Computed values

HSE06 run on In2AlP2As (space group Cm), neutral O interstitial, 36-atom cell finished: largest shift of a host atom = 0.476 Å